NiRhSi<sub>2</sub> (P4mm) was studied in GGA-PBEsol, where its formation enthalpy equals -0.7 eV atom⁻¹.
InNiPd (P4/nmm) was studied in r²SCAN, where its ρ equals 9.758 g/cm³, its average nearest-neighbor distance ⟨d<sub>NN</sub>⟩ equals 2.659 Å, its cell length a equals 3.862 Å, its c equals 6.389 Å and its mean bond length between the In site and its 9 nearest neighbours equals 2.690 Å.